Calculated properties

PBEsol on HSE06 geometries run on GaP, V_Ga center, charge -2, spin 1/2, about C3v symmetry, nucleus: P with 3 Ga at 2.35 to 2.36 Å, with the most spin (remark: the isotropic part lacks core polarization; in a test radical the isotropic part was over 25% off the all-electron value) finished: isotropic ³¹P hyperfine coupling a = 371 MHz, axial ³¹P hyperfine coupling b (A∥ = a + 2b) = 155 MHz